Task: estimate the r²SCAN result for Cd3 S2 Se1 in Immm, #71 (at 1 GPa) (remark: without LO-TO splitting).
Answer: top optical phonon 247 cm⁻¹

Task: estimate the MACE-MPA-0 (machine-learned potential) result for Mo4AlC2As in P-6m2 (remark: without LO-TO splitting).
Answer: top optical phonon 387 cm⁻¹

Q: What does Stillinger-Weber (force field) give for CdHg5S2Se4 in P1 (remark: without LO-TO splitting)?
A: The top optical phonon is 344 cm⁻¹.

Q: What does PET-MAD-S 1.6 (machine-learned potential) give for PdAl2 in Fm-3m (+3.6% biaxial strain in the (001) plane, other dimensions held) (remark: without LO-TO splitting)?
A: The top optical phonon is 251 cm⁻¹.